Simulation summary

When a (001) slab of PrTa₂Si₂C in P4/mmm, tetragonal is calculated with r2SCAN meta-GGA, the surface energy is 1.50 J/m². When a (011̄1) slab of Ag₂Mg₅Cd₃I₁₈ in P321, trigonal is calculated with r²SCAN+rVV10, the surface energy is 0.19 J/m². We ran r²SCAN+rVV10 on a (100) slab of Bi₂Se₃ (bismuth selenide) in Fddd, orthorhombic and found that its surface energy is 0.33 J/m². We ran r2SCAN meta-GGA on the (01-1) surface of Al6TeO12 in P-1 and found that its surface energy is 1.30 J/m². When a (202̄1) slab of MoSi in P6̄m2, hexagonal is calculated with r2SCAN meta-GGA, the surface energy is 2.49 J/m². When the (01-12) surface of CoAl(BO3)2 in R-3 (no spin) is calculated with r2SCAN meta-GGA, the surface energy is 1.80 J/m². We ran DFT (PBEsol) on a (132) slab of Ag₃TeSe₂ in Imm2, orthorhombic (remark: perhaps lowered by a distortion) and found that its surface energy is 0.28 J/m². When the (100) surface of Cu2Ta4O11 in C2/c is calculated with r²SCAN+U, the surface energy is 1.05 J/m². We ran r2SCAN meta-GGA on a (201) slab of HoCoSi in Pnma, orthorhombic and found that its surface energy is 1.63 J/m². We ran r2SCAN meta-GGA on a (100) slab of MgGe₃P₂ in I4̄m2, tetragonal and found that its surface energy is 0.88 J/m². We ran r2SCAN meta-GGA on a (112̄0) slab of Pb₃Sb₄O₉ in R3c, rhombohedral and found that its surface energy is 0.40 J/m². When a (0001) slab of Li₅Al₄ in P3̄m1, trigonal is calculated with r2SCAN meta-GGA, the surface energy is 0.65 J/m². When a (211) slab of ErWB₄ in Pbam, orthorhombic is calculated with r2SCAN meta-GGA, the surface energy is 2.52 J/m². When a (111) slab of Cd₂In₄Sn₂AsP₇ in Cm, monoclinic is calculated with r²SCAN+rVV10 (remark: may be polar), the surface energy is 0.85 J/m². When a (111) slab of YZrPd₆ in P4/mmm, tetragonal is calculated with r2SCAN meta-GGA, the surface energy is 1.86 J/m². When a (100) slab of MgIr₃O₈ in Cmmm, orthorhombic is calculated with r2SCAN meta-GGA, the surface energy is 1.19 J/m². We ran r2SCAN meta-GGA on a (011̄2) slab of Sc₈C₃S₅ in R3̄m, rhombohedral and found that its surface energy is 0.87 J/m². We ran r²SCAN+rVV10 on a (110) slab of K₂MoO₂F₄ in Cm, monoclinic and found that its surface energy is 0.34 J/m². When a (110) slab of Pr₂BC₂ in I4/mmm, tetragonal is calculated with r2SCAN meta-GGA, the surface energy is 0.97 J/m². When a (211) slab of WOF₄ (tungsten oxytetrafluoride) in I4/m, tetragonal is calculated with r²SCAN+U+rVV10 (remark: perhaps lowered by a distortion), the surface energy is 0.03 J/m². We ran r2SCAN meta-GGA on the (210) surface of RuBe3 in Pnma and found that its surface energy is 2.56 J/m². When the (100) surface of MgIn4Se7 in C2 is calculated with r2SCAN meta-GGA, the surface energy is 0.46 J/m². When a (110) slab of gamma-copper(I) iodide in F4̄3m, cubic is calculated with r2SCAN meta-GGA, the surface energy is 0.14 J/m². We ran r2SCAN meta-GGA on a (100) slab of PaRu₃B in Pm3̄m, cubic and found that its surface energy is 2.36 J/m².